DFT results

- HfZrGeO6 [I4mm]: optB88-vdW mean density of states in a window of roughly ±0.2 eV centred on EF 0.061 states/eV per atom